{"formula": "InGaZnO4 (amorphous, low density, 5.53 g/cm³)", "case": "O atom (bonded to 3 In and 1 Zn at 1.97 to 2.27 Å), defect-free, quenched sample 3", "xc": "HSE06 on r2SCAN geometries", "remark": "such values missed their lab check; a learned potential made the glass", "oxygen-17 quadrupolar coupling C_Q [MHz]": 1.48}